Computed values

- gas-phase formation of WH₂F₄ and BH₂F from WHF₅ and BH₃ via ligand exchange: ωB97X-D3(BJ) distance between the newly bonded W and H atoms in the first product 1.67 Å, BO_Mayer(W–H) of the new bond in product 1 0.94, charge on W in the first product from Hirshfeld population analysis 0.83 e, interatomic distance R(B-F) of the newly created bond in the second product 1.32 Å, Mayer bond order (MBO) of the newly formed B–F bond in the second product 1.21, Hirshfeld partial charge q(B) in the second product 0.26 e
- gas-phase conversion of WH₂Br₃ to WH₃Br₂ via protonolysis by H₂ with release of HBr: ωB97X-D3(BJ) distance between the newly bonded W and H atoms in the first product 1.68 Å, BO_Mayer(W–H) of the new bond in product 1 0.96, charge on W in the first product from Hirshfeld population analysis 0.35 e, interatomic distance R(H-Br) of the newly created bond in the second product 1.42 Å, Mayer bond order (MBO) of the newly formed H–Br bond in the second product 0.99